| Crystal | Symmetry | Theory | Calculated band gap [eV] |
|---|---|---|---|
| Zr2InC MAX phase | P63/mmc | r²SCAN+rVV10 | 0.00 |